First-principles data

formula, symmetry, functional, Li K-edge linear dichroism [Mb], BSE core-exciton binding energy of the first Li K-edge peak [eV]
Rb3LiBr4, P4/nmm, BSE on r2SCAN, 11.30, 0.4